Formula	System	Method	Remark	Result
2H-molybdenum(IV) selenide	Zn replacing Mo (ZnMo), μ<sub>i</sub> = μ<sub>i</sub>(pure element) for every species	rev-vdW-DF2 with HSE06 band edges	not checked against measurements	midgap formation energy 4.10 eV; most stable charge state with the Fermi level at midgap -1 e
aqueous cleavage of the Si-O bond of Si(OSi(OH)3)2F-OSi(OH)3 (a cluster model of SiO2) by HF with H3O⁺	3 more waters included explicitly, 1 mol dm⁻³ etchant with its components already associated, proceeds associatively	ωB97M-V/C-PCM//B3LYP-D4	this method missed its lab check	G(reactant complex) − G(separated reactants) at 25 °C 22.8 kJ mol⁻¹; Gibbs energy of activation for TS1 measured from the separated reactants (Si-F formation and H transfer, 25 °C) 77.2 kJ mol⁻¹; ΔG<sub>IM</sub> relative to the sum of the isolated reactants (adduct intermediate, T = 25 °C) 64.8 kJ mol⁻¹; ΔG<sub>PC</sub> relative to isolated reactants (T = 25 °C) 19.5 kJ mol⁻¹